{"formula": "bare (110)-oriented molybdenum surface", "case": "surface Mo atom (bonded to 10 Mo, and to N of the adsorbate; 0.2 Å above the adsorbate-free surface's top heavy atom; one of 3 alike) beside intact adsorbed ZrCp(NMe2)3, coverage 0.89 per nm²", "xc": "r²SCAN on r²SCAN+rVV10 geometries", "Bader effective charge of molybdenum in the ground state [e]": 0.17, "Bader charge on Mo in the core-hole state, including the charge of the hole [e]": -0.28, "initial-state ΔBE(Mo 3d5/2) range across like atoms (max − min) [eV]": 0.07}